Computed values

Within ωB97X-D3(BJ), gaseous FeF(CO)3⁻ (triplet, anion of: tricarbonylfluoroiron) is found to have a zero-point vibrational energy of 0.679 eV, a smallest harmonic wavenumber of 62 cm^-1 and a highest harmonic vibrational frequency of 2073 cm^-1.
Within ωB97X-D3(BJ), gaseous IrBr3⁺ (quartet, cation of: iridium tribromide) (remark: a ground state's spin is unsure) is found to have a zero-point vibrational energy of 0.072 eV.